First-principles data

Compound, Symmetry, Theory, Theoretical E_g [eV]
Hf3VC4, "Pm-3m, no. 221", DFT-PBEsol, 0.00
GeSi5C5Sn, P3m1, r2SCAN+rVV10, 0.00